| Formula | Symmetry | Functional | Remark | Energy of mixing from Sc and La in the P63/mmc structure [meV/atom] |
|---|---|---|---|---|
| LaSc7 | P-6m2 | GGA-PBEsol | doubtful: the cell and its end members may not have kept one structure | 37.76 |